DFT results

formula & symmetry & method & remark & energy relative to the P312 order [meV/atom] \\
\hline
RbCaSbBr6 & P-31m & r2SCAN+rVV10 & doubtful: it includes the strain energy of another functional's geometry & 68.09 \\